Simulation summary

Formula & Symmetry & System & Method & Remark & Result \\
\hline
TaZrO4 & P-1, #2 & zirconium-site vanadium, site fraction 1/6 & HSE03 & doubtful & net spin magnetisation per cell 1.356 μ_B \\
B6P2AsSb3 & P3m1, #156 & v_{B}^{0} defect (next to 3 As and 1 Sb), 48-atom simulation cell & DFT-LDA & doubtful & net spin magnetisation per cell 0.000 μ_B; maximum local spin moment 0.000 μ_B \\
In2S3 & I41/amd, #141 & Sb_{S} defect (site 1 of 3), site fraction 1/24 & AM05 & doubtful & net spin magnetisation per cell 0.001 μ_B; maximum local spin moment 0.000 μ_B \\
tetragonal WO3 & P4/ncc & In substituting for W, 1 in 8 & DFT (PBEsol) & doubtful: the run may have ended in a false, metastable or unconverged electronic or spin state & net spin magnetisation per cell 0.000 μ_B; maximum local spin moment 0.000 μ_B \\
GaNi2AgF8 & Cmmm, #65 & Ga_{Ni}^{0} defect, 24-atom simulation cell & MGGAC & doubtful: the moment doesn't fit the electron count, so bands are partly filled on this k-mesh & net spin magnetisation per cell 5.343 μ_B; maximum local spin moment 1.756 μ_B \\
chalcopyrite SnZnAs2 & - & Mn_{Zn} defect, site fraction 1/8 & WC & - & net spin magnetisation per cell 4.926 μ_B; maximum local spin moment 4.222 μ_B \\
ordered AlP0.25As0.25Sb0.5 & R3m, #160 & Ge_{Al} defect (next to 1 As and 3 P), site fraction 1/16 & DFT-LDA & doubtful & net spin magnetisation per cell 0.333 μ_B; maximum local spin moment 0.039 μ_B \\
AsS2 & P21 & Ga substituting for S (site 3 of 8), 1 in 16 & rVV10 & - & net spin magnetisation per cell 1 μ_B; maximum local spin moment 0.084 μ_B \\
CaSiN2 & Pna21 & C substituting for N (site 1 of 2), 1 in 16 & r2SCAN meta-GGA & - & net spin magnetisation per cell 1 μ_B; maximum local spin moment 0.416 μ_B \\
CsAgO & I4/mmm & Ni substituting for Ag, 1 in 12 & DFT-LDA & - & net spin magnetisation per cell 1 μ_B; maximum local spin moment 0.743 μ_B \\
BaPdI4O12 & P1 & Sn substituting for I (site 3 of 4), 12.5% Sn & DFT (PBEsol) & - & net spin magnetisation per cell 1 μ_B; maximum local spin moment 0.368 μ_B \\
Al3B2N5 & R3m, #160 & v_{Al}^{0} defect (site 2 of 3), 40-atom simulation cell & WC & doubtful: the moment doesn't fit the electron count, so bands are partly filled on this k-mesh & net spin magnetisation per cell 1.875 μ_B; maximum local spin moment 0.446 μ_B \\
LiInSi2O6 & C2/c & Pb substituting for In, 1 in 4 & DFT (PBEsol) & - & net spin magnetisation per cell 1 μ_B; maximum local spin moment 0.188 μ_B \\
RuLaCa2O6 & R-3, #148 & Co_{Ru} defect, site fraction 1/4 & r2SCAN meta-GGA & doubtful: the moment doesn't fit the electron count, so bands are partly filled on this k-mesh & net spin magnetisation per cell 10.58 μ_B; maximum local spin moment 2.059 μ_B \\
ordered Ba0.5Ca0.5RuO4 & R-3, #148 & v_{O}^{0} defect (3-fold site), 36-atom simulation cell & r2SCAN meta-GGA & - & net spin magnetisation per cell 12 μ_B; maximum local spin moment 1.000 μ_B \\
AgScFr2Cl6 & I4/mmm, #139 & S_{Cl} defect, site fraction 1/18 & r2SCAN0 & - & net spin magnetisation per cell 1 μ_B \\
CuSr2F6 & Cmce, #64 & Au_{Cu} defect, site fraction 1/4 & TASK & - & net spin magnetisation per cell 4 μ_B; maximum local spin moment 0.757 μ_B \\
Ga2AlN3 & Pm & neutral N vacancy (site 4 of 6), 48-atom cell & DFT-LDA & doubtful & net spin magnetisation per cell 0.458 μ_B; maximum local spin moment 0.146 μ_B \\
orthorhombic AgCNS & - & Co_{Ag} defect, site fraction 1/8 & PBEsol+SOC & - & net spin magnetisation per cell 2.001 μ_B; maximum local spin moment 1.786 μ_B; maximum magnitude of the site-projected orbital moment 0.141 μ_B \\
Mg2SnSiN4 & I-4 & Al substituting for Si, under -1.5% of biaxial strain in the (001) plane, 1 in 4 & DFT-LDA & - & net spin magnetisation per cell 1 μ_B; maximum local spin moment 0.158 μ_B \\
KFrCl2 & R-3m, #166 & Li_{i}^{0} defect, 28-atom simulation cell & mTASK & doubtful & net spin magnetisation per cell 1 μ_B \\
ScPS4 & - & Sn substituting for Sc in a sheet, 1 in 6 & r2SCAN meta-GGA & - & net spin magnetisation per cell 1 μ_B; maximum local spin moment 0.215 μ_B \\
ReMo3TaS10 & - & In_{Mo} defect (site 3 of 3) in a sheet, site fraction 1/6 & DFT (PBEsol) & - & net spin magnetisation per cell 0.997 μ_B; maximum local spin moment 0.280 μ_B \\
Ni5Ba6O15 & R32, #155 & Au_{Ni} defect (site 2 of 3), site fraction 1/5 & r2SCAN meta-GGA & - & net spin magnetisation per cell 3.001 μ_B; maximum local spin moment 1.607 μ_B \\
CuYS2 & P21/c, #14 & H_{i}^{0} defect, 32-atom simulation cell & DFT (PBEsol) & - & net spin magnetisation per cell 0.990 μ_B; maximum local spin moment 0.145 μ_B \\
TiSn2O4 & P42/mbc, #135 & Zr_{Sn} defect, site fraction 1/8 & r2SCAN+D3(BJ) & - & net spin magnetisation per cell 2 μ_B; maximum local spin moment 0.374 μ_B \\
K2SiH6 & Fm-3m, #225 & F_{i}^{0} defect, 36-atom simulation cell & r2SCAN meta-GGA & - & net spin magnetisation per cell 1 μ_B; maximum local spin moment 0.118 μ_B \\
TaFeRa2O6 & Fm-3m, #225 & v_{Fe}^{0} defect, 40-atom simulation cell & r2SCAN+rVV10 & not the ground state; doubtful: the moment doesn't fit the electron count, so bands are partly filled on this k-mesh & net spin magnetisation per cell 14.29 μ_B; maximum local spin moment 3.807 μ_B \\
CoIrZrMg & F-43m, #216 & Ni_{Co} defect, site fraction 1/8 & HSE06 hybrid DFT & doubtful & net spin magnetisation per cell 1.724 μ_B \\
CuSrF4 & I4/mcm, #140 & Cl_{F} defect, site fraction 1/16 & DFT (PBEsol) & - & net spin magnetisation per cell 4 μ_B; maximum local spin moment 0.729 μ_B \\
Eu2H3Cl & P-3m1, #164 & I_{Cl} defect, site fraction 1/4 & r2SCAN meta-GGA & - & net spin magnetisation per cell 56 μ_B; maximum local spin moment 6.767 μ_B \\
wurtzite MgSe & - & Si_{Se} defect, site fraction 1/36 & SOGGA & - & net spin magnetisation per cell 2.004 μ_B; maximum local spin moment 0.405 μ_B \\